formula	symmetry	system	method	volume [Å³/atom]
GaScAu2O4	P-3m1, #164	-	PBE	13.3
β1-Cu3Al	Fm-3m	-	PBEsol	12.0
Cd4Mg2S3Se3	P3m1, #156	-	r2SCAN	26.3
In2Ga2P3As	R3m	-1.5% uniaxial strain along [0001]	MACE-MPA-0 (machine-learned potential)	24.3